Computed values

DFT-PBEsol predicts that a single Ir adatom on Ti(0001) under 3% of biaxial compression (remark: a lower site may have been missed; the program warned about an electronic state; the clean slab's structure differs between functionals) has a closest Ti separation at the energetically most favourable adsorption site of 2.37 angstrom, a height above the topmost atom of the clean surface at the most stable adsorption site of 1.25 angstrom and a size of the adatom's Hirshfeld spin moment at its lowest-energy binding site of 0.00 Bohr magnetons.